First-principles data

formula; symmetry; system; theory; D(E) averaged from about 0.2 eV below to about 0.2 eV above E_F [states/eV per atom]
tetragonal Ti4CN(100) surface; I-4m2; thickness t = 4.2 Å; DFT (PBE); 0.783